Calculated properties

| Compound | Symmetry | Theory | Remark | Result |
|---|---|---|---|---|
| Ti2Ta4Nb5 | P-1 | DFT (r2SCAN) | - | DOS at E$_F$ with SOC 1.36 per eV per atom; cohesion energy calculated with SO coupling 6.45 eV/atom |
| ZrCuSi$_2$ | P4/nmm | DFT (r2SCAN) | - | minimum Cu–Si interatomic distance 2.38 angstrom; nearest-neighbour spacing d(Si–Si) 2.61 angstrom; minimum Zr–Si interatomic distance 2.76 angstrom |
| Cu$_4$O(PO$_4$)$_2$ | Pnma | DFT (r2SCAN) | - | incompressibility 109 GPa |
| CsMn$_4$Cl$_9$ | I4$_1$/a | r2SCAN+U+rVV10 | - | maximum local spin magnetic moment μ$_{spin}$ within a sphere 4.44 μ_B; energy by which the best altermagnetic configuration is favored over the best non-altermagnetic one -0.4 meV per magnetic atom |
| Nb$_2$VRu | P4/mmm | DFT (r2SCAN) | - | V$_{zz}$ at the Nb nucleus -0.60 ×10²¹ V/m²; EFG asymmetry (Nb) 0.00; absolute value of eQV_zz/h at the niobium nucleus 4.61 MHz; maximum niobium nuclear quadrupole resonance (NQR) frequency 0.768 MHz; V$_{zz}$ at the V nucleus 3.52 ×10²¹ V/m²; EFG asymmetry (V) 0.00 |
| C$_3$H$_4$ON$_2$S | P$\bar{1}$ | r2SCAN+rVV10 | - | shear modulus G 8.3 GPa; E-modulus 21.2 GPa; Poisson's coefficient ν 0.28; ρ 1.77 g/cc; bulk modulus (K) 12.4 GPa; universal anisotropic index 7.6 |
| Hf$_3$Co$_2$Au$_3$ | P$\bar{6}$2m | DFT (r2SCAN) | - | minimum Hf–Co interatomic distance 2.63 angstrom; minimum Co–Au interatomic distance 2.75 angstrom |
| Mn$_4$Cu$_2$Ga$_3$ | P$\bar{6}$m2 | DFT (r2SCAN) | - | n(Mn 3d) per atom summed over filled states 5.6; DOS-weighted average of E − E$_F$ over occupied Mn 3d states -2.94 eV; n(Cu 3d) per atom summed over filled states 9.7; DOS-weighted average of E − E$_F$ over occupied Cu 3d states -3.51 eV; n(Ga 4s) per atom summed over filled states 1.3; DOS-weighted average of E − E$_F$ over occupied Ga 4s states -7.12 eV |
| Zr$_2$Fe$_3$Ni | R$\bar{3}$m | DFT (r2SCAN) | metallic, and in good metals electrons carry most of the heat | Pugh ratio (K/G) 1.95; longitudinal sound velocity 5.55 km/s; transverse wave speed c$_T$ 3.07 km/s; Debye velocity 3.42 km/s; characteristic Debye temperature Θ 417 K; κ$_L$,min 1.1 W/(m·K) |
| LiBa$_2$AgO$_4$ | P4/mmm | DFT (r2SCAN) | - | absolute value of eQV_zz/h at the oxygen nucleus 9.11 MHz; maximum oxygen nuclear quadrupole resonance (NQR) frequency 2.68 MHz |
| HfPd$_5$Si | P4/mmm | DFT (r2SCAN) | - | formation enthalpy -0.8 eV/atom |
| Sb$_6$O$_{13}$ | P2$_1$/m | DFT (r2SCAN) | - | minimum Sb–O interatomic distance 1.90 angstrom |
| Mn$_2$ZrSe$_4$ | P4$_1$22 | r2SCAN shifted to the HSE06 gap | - | calculated blueshift of the absorption onset from the bandgap 0.73 eV; threshold energy for direct absorption of 10 per micrometer 2.04 eV; direct-transition absorption coefficient α(589 nm) 9.9 per μm; ideal solar cell efficiency for a 0.5 μm thick absorber with direct absorption only 18.6 % |
| AmGe(PO$_4$)$_2$ | C2/m | DFT (r2SCAN) | - | electron band mass 0.49 m_e |
| Li$_2$Cr$_3$NbO$_8$ | P6$_3$mc | r2SCAN+U | - | electron eff. mass (ab plane) 21 m_e; effective electron mass in the c direction 4.0 m_e |
| Ti$_2$PdC | Cmcm | DFT (r2SCAN) | - | g(E$_F$) 0.71 per eV per atom |
| Rb$_2$CeP$_2$S$_7$ | C2 | r2SCAN+rVV10 | - | mean Bader charge on rubidium atoms 0.84 e; mean Bader charge on cerium atoms 1.92 e; mean Bader charge on phosphorus atoms 1.51 e; mean Bader charge on sulfur atoms -0.95 e |
| Ba$_3$Pd$_2$As$_2$ | Immm | r2SCAN+rVV10 | - | imaginary part of the dielectric constant due to interband transitions at 3 eV 9.5; imaginary part of the dielectric constant due to interband transitions at 5 eV 5.4 |
| TiAsSe | Immm | DFT (r2SCAN) | - | ε′(633 nm) 7.8; absorptive part ε$_2$ of the complex permittivity for 633 nm light 21 |
| C$_{16}$H$_{28}$Cl$_2$N$_4$PdS$_2$ | P$\bar{1}$ | r2SCAN+rVV10 shifted to the HSE06 gap | - | zero-frequency electronic refractive index 1.72; high-frequency dielectric constant 2.95; index of refraction at 589 nm 1.75; long-wavelength birefringence 0.095; Δn at 589 nm 0.099; ν$_d$ 36 |
| Sr2FeSnO6 | P4/mmm | r2SCAN+U | - | minimum Fe–O interatomic distance 1.93 angstrom; minimum Sn–O interatomic distance 1.99 angstrom; minimum Sr–O interatomic distance 2.80 angstrom |
| CaRh$_2$Ge$_2$ | I4/mmm | DFT (r2SCAN) | metallic, and in good metals electrons carry most of the heat | κ$_{el}$ at 300 K from the Wiedemann–Franz relation 56 W/(m·K); Pugh ratio (K/G) 1.78; longitudinal sound velocity 5.20 km/s; transverse wave speed c$_T$ 2.95 km/s; Debye velocity 3.28 km/s; characteristic Debye temperature Θ 373 K; κ$_L$,min 0.90 W/(m·K) |
| Ti$_2$W$_4$Al$_3$C$_3$ | C2/c | DFT (r2SCAN) | - | maximum ρλ over the transport axes 37.1 ×10⁻¹⁶ Ω m² |
| Hf3Cu | P4/mmm | DFT (r2SCAN) | - | spectral extent of optical hyperbolicity 0.00 eV; mean ε2 over 800–2500 nm (interband only, no Drude term) 46 |